First-principles data

- MgNiO2 (R-3m, #166), (10-14) surface: r2SCAN+U surface energy γ 1.11 J/m^2
- AgLuSrTe3 (Cmcm, #63): r2SCAN+rVV10 computed lowest direct bandgap 1.33 eV
- Be7C2N2 (P-4m2): r2SCAN+rVV10 E_f -0.65 eV atom⁻¹
- BFeNaO6Si (P2_1, #4): DFT-r2SCAN E_f -2.24 eV atom⁻¹
- CInTi (C2/m, #12): DFT-r2SCAN E_f -0.29 eV atom⁻¹
- O4SnTi2 (I4_1/a, #88): r2SCAN+U+rVV10 max. atomic moment 0.69 Bohr magnetons, saturation magnetization 0.00 T, lowest energy among non-FM spin configurations, referenced to FM -15 meV per magnetic atom
- Bi4O5S (Pbcn): DFT-r2SCAN computed E_gap 1.84 eV
- LiNiO2 (I41/amd): DFT-HSE06 average altermagnetic spin splitting (HSE06) 0.025 eV